DFT results

Compound & Symmetry & System & Theory & Remark & Formation energy E$_f$ [eV] \\
\hline
MgPt$_2$Ni & P4/mmm, No. 123 & neutral O$_{i}$, 32-atom cell, from the pure elements & r²SCAN+rVV10 & doubtful: it includes the strain energy of another functional's geometry & 1.69 \\
Hf$_2$Pd$_3$Ag & P4mm, No. 99 & neutral C$_{i}$, 24-atom cell, from the pure elements & r²SCAN+SOC & doubtful: it includes the strain energy of another functional's geometry & 1.26 \\
Mg2Cd3SSe4 & Cm & neutral Mg vacancy (next to 3 S and 1 Se), 30-atom cell, from the pure elements & MACE-MPA-0 (machine-learned potential) & - & 3.87 \\
ordered Ag$_3$In$_{0.25}$Al$_{0.75}$ & P4/mmm, No. 123 & neutral V$_{Ag}$ (site 2 of 5), 32-atom cell, from the pure elements & DFT-PBEsol & - & 0.97 \\
CuTi4InSe8 & I-4m2 & neutral Se vacancy (next to 1 In and 3 Ti), 28-atom cell, from the pure elements & PET-OMat-S (machine-learned potential) & - & 2.08 \\
CaScSb & P4/nmm, No. 129 & neutral V$_{Sb}$, 24-atom cell, from the pure elements & PET-OMat-S (machine-learned potential) & - & 3.57 \\
Fr$_4$AuCl$_3$ & Cmmm, No. 65 & neutral Au$_{i}$, 32-atom cell, from the pure elements & DFT-HSE06 & - & 1.39 \\
Ca2CdAs2 & Cmc21 & neutral Ca vacancy (5-fold site), 30-atom cell, from the pure elements & DFT-PBEsol & doubtful & 4.13 \\
TiTaAl4 & Cmcm & neutral H interstitial, 36-atom cell, from the pure elements & r²SCAN+SOC & - & 0.55 \\
Pb$_7$Se$_6$Te & P-1, No. 2 & neutral V$_{Pb}$ (site 4 of 4), 28-atom cell, from the pure elements & DFT-r2SCAN & - & 2.33 \\
MgZn7O8 & Cm & neutral Zn vacancy (site 5 of 7), 32-atom cell, from the pure elements & DFT-PBEsol & - & 5.58 \\
Hf$_4$AuZnC$_2$ & P-6m2, No. 187 & neutral V$_{Hf}$ (site 1 of 2), 32-atom cell, from the pure elements & r²SCAN+SOC & doubtful: it includes the strain energy of another functional's geometry & 4.83 \\